First-principles data

orthorhombic Be$_5$TiN$_4$ [Pnnm]
functional: r2SCAN meta-GGA
volumetric mass density: 3.45 g cm⁻³
formation energy ΔE$_{cp}$ relative to the most competing phases: 86 meV per atom
cohesive energy: 5.51 eV atom⁻¹

monoclinic La$_2$ScAlO$_6$ [P2$_1$/c]
functional: r2SCAN meta-GGA
volume per atom: 12.1 Å³/atom

cubic CaTaN$_2$ [Fd$\bar{3}$m], anion: N
functional: r2SCAN meta-GGA
ΔE$_{rxn}$ for hydrolytic decomposition yielding NH$_3$: -1.88 eV per H₂O

(0001) hexagonal WSi$_2$N$_4$ surface [P6$_3$/mmc]
functional: band alignment (HSE06, as a correction to r2SCAN+rVV10)
height of the HSE06 conduction band edge above the water reduction level at pH 7: 1.19 eV
HSE06 driving force for water oxidation at pH 7: 0.16 eV
lower of the HER and OER driving forces at pH 7 for the most stable facet (HSE06): 0.16 eV